First-principles data

| Crystal | Symmetry | Method | Remark | Magnetic moment [μB/atom] |
|---|---|---|---|---|
| CuW7(P2O7)8 | P-1 | r2SCAN+U | the magnetic order is undecided | 0.09 |
| La2Mn6Rh7WO24 | P-1 | HSE06 | - | 0.17 |
| O₄₈Sc₇Sr₁₆W₈Zr | P1 | r2SCAN+U | the magnetic order is undecided | 0.06 |
| HNiO₂ | Cm | r2SCAN+U | - | 0.25 |
| Co₃Ru₄ | R-3m | r2SCAN | the magnetic order is undecided | 0.17 |
| Ca₂InN₄P | I-4 | r2SCAN | - | 0.00 |
| Ni2NbSn | Fm-3m | LDA | - | 0.00 |
| As₂BaO₈Pt | C2/m | r2SCAN | - | 0.00 |
| GaHf₂N | P6₃/mmc | PBEsol | - | 0.00 |
| Hg₂MgSSe₂ | Cmc2₁ | HSE06 | - | 0.00 |
| MgZn15O16 | Cm | r2SCANh | - | 0.00 |
| BiS₂Sc | C2/c | r2SCAN+rVV10 | - | 0.00 |
| spiroffite (Mn₂O₈Te₃) | - | r2SCAN+U | - | 0.00 |
| Co(HCO₂)₂·2H₂O | P2₁/c | r2SCAN+U | - | 0.00 |
| Cu₆MgS₆ | R-3m | r2SCAN | - | 0.00 |
| LuPb₂ | P6/mmm | r2SCAN | - | 0.00 |